the aqueous-phase H2O2 oxidation of the Si(OH)2F-SiH3 cluster model of Si at its Si-Si bond (1 M etchant, +3 explicit H2O, multi-step oxidation) was studied in PBE0-D3(BJ)/SMD//B3LYP-D4 (remark: this method missed its lab check), where its Gibbs free energy of the reactant complex relative to the separated reactants at 25 °C equals 11.2 kJ mol⁻¹, its Gibbs free energy of the intermediate (adduct) relative to the separated reactants at 25 °C equals 49.9 kJ mol⁻¹, its ΔG(TS2) vs. separated reactants (Si–O formation, Si–Si and O–O scission, H transfer, 25 °C) equals 66.4 kJ mol⁻¹ and its Gibbs free energy of the product complex relative to the separated reactants at 25 °C equals -517.5 kJ mol⁻¹.